Computed values

1. gaseous Mo(CO)3(PF3), name: tricarbonyl(trifluorophosphine)molybdenum: ωB97M-V//ωB97X-D3(BJ) ΔE$_{relax}$ (cation, neutral geometry → cation geometry) -0.48 eV, E(anion//anion) − E(anion//neutral) -0.27 eV
2. gaseous Cu(OH)2, name: dihydroxocopper: ωB97M-V//ωB97X-D3(BJ) (remark: spin-contaminated) ΔE$_{relax}$ (cation, neutral geometry → cation geometry) -0.19 eV
3. gaseous Ru(OMe), name: methoxoruthenium: ωB97M-V//ωB97X-D3(BJ) ΔE$_{relax}$ (cation, neutral geometry → cation geometry) -0.18 eV
4. gaseous GaClBr, name: bromochlorogallium: ωB97M-V//ωB97X-D3(BJ) ΔE$_{relax}$ (cation, neutral geometry → cation geometry) -1.16 eV, E(anion//anion) − E(anion//neutral) -0.66 eV
5. gaseous TaOI, name: iodooxotantalum: ωB97M-V//ωB97X-D3(BJ) (remark: a ground state's spin is unsure) ΔE$_{relax}$ (cation, neutral geometry → cation geometry) -0.18 eV, E(anion//anion) − E(anion//neutral) -0.13 eV
6. gaseous GaH2(OH), name: dihydrido(hydroxo)gallium: ωB97M-V//ωB97X-D3(BJ) ΔE$_{relax}$ (cation, neutral geometry → cation geometry) -0.71 eV
7. gaseous MoEtCl3, name: trichloro(ethyl)molybdenum: ωB97M-V//ωB97X-D3(BJ) cation energy change on optimisation from the neutral molecule's geometry (cation isomerises) -0.37 eV, E(anion//anion) − E(anion//neutral) -0.78 eV
8. gaseous SnH3(OiPr), name: trihydrido(isopropoxo)tin: ωB97M-V//ωB97X-D3(BJ) ΔE$_{relax}$ (cation, neutral geometry → cation geometry) -0.58 eV
9. gaseous InH2(OiPr), name: dihydrido(isopropoxo)indium: ωB97M-V//ωB97X-D3(BJ) ΔE$_{relax}$ (cation, neutral geometry → cation geometry) -0.73 eV, E(anion//anion) − E(anion//neutral) -0.56 eV
10. gaseous In(SiH3)3, name: tris(silyl)indium: ωB97M-V//ωB97X-D3(BJ) ΔE$_{relax}$ (cation, neutral geometry → cation geometry) -0.91 eV, E(anion//anion) − E(anion//neutral) -0.28 eV
11. gaseous Mg(OAc), name: (acetato)magnesium: ωB97M-V//ωB97X-D3(BJ) ΔE$_{relax}$ (cation, neutral geometry → cation geometry) -0.16 eV, E(anion//anion) − E(anion//neutral) -0.14 eV
12. gaseous MgEt2, name: diethylmagnesium: ωB97M-V//ωB97X-D3(BJ) ΔE$_{relax}$ (cation, neutral geometry → cation geometry) -0.41 eV
13. gaseous AlCl(NH3), name: amminechloroaluminium: ωB97M-V//ωB97X-D3(BJ) ΔE$_{relax}$ (cation, neutral geometry → cation geometry) -0.46 eV
14. gaseous VO(OH), name: hydroxooxovanadium: ωB97M-V//ωB97X-D3(BJ) ΔE$_{relax}$ (cation, neutral geometry → cation geometry) -0.69 eV, E(anion//anion) − E(anion//neutral) -0.16 eV
15. gaseous ClNO, name: nitrosyl chloride: ωB97M-V//ωB97X-D3(BJ) cation total energy change from the neutral's equilibrium geometry to its own (a weakly bound complex of fragments) -0.70 eV, anion total energy change from the neutral's equilibrium geometry to its own (a weakly bound complex of fragments) -1.02 eV
16. gaseous B(NMe2)2, name: bis(dimethylamido)boron: ωB97M-V//ωB97X-D3(BJ) ΔE$_{relax}$ (cation, neutral geometry → cation geometry) -1.64 eV
17. gaseous SiF2(SMe), name: difluoro(methanethiolato)silicon: ωB97M-V//ωB97X-D3(BJ) ΔE$_{relax}$ (cation, neutral geometry → cation geometry) -1.27 eV, E(anion//anion) − E(anion//neutral) -0.84 eV
18. gaseous CdF, name: cadmium monofluoride: ωB97M-V//ωB97X-D3(BJ) ΔE$_{relax}$ (cation, neutral geometry → cation geometry) -0.09 eV, E(anion//anion) − E(anion//neutral) -0.13 eV
19. gaseous PCl2(OiPr), name: dichloro(isopropoxy)phosphine: ωB97M-V//ωB97X-D3(BJ) ΔE$_{relax}$ (cation, neutral geometry → cation geometry) -0.90 eV
20. gaseous AuMe3(PMe3), name: trimethyl(trimethylphosphine)gold: ωB97M-V//ωB97X-D3(BJ) ΔE$_{relax}$ (cation, neutral geometry → cation geometry) -0.51 eV
21. gaseous Zr(NEtMe)3, name: tris(ethylmethylamido)zirconium: ωB97M-V//ωB97X-D3(BJ) cation energy change on optimisation from the neutral molecule's geometry (cation isomerises) -0.47 eV
22. gaseous Ta(vinyl)F4, name: tetrafluoro(vinyl)tantalum: ωB97M-V//ωB97X-D3(BJ) ΔE$_{relax}$ (cation, neutral geometry → cation geometry) -1.25 eV, E(anion//anion) − E(anion//neutral) -0.54 eV
23. gaseous MoF3, name: molybdenum trifluoride: ωB97M-V//ωB97X-D3(BJ) ΔE$_{relax}$ (cation, neutral geometry → cation geometry) -0.45 eV
24. gaseous Ni(NH2), name: amidonickel: ωB97M-V//ωB97X-D3(BJ) ΔE$_{relax}$ (cation, neutral geometry → cation geometry) 0.00 eV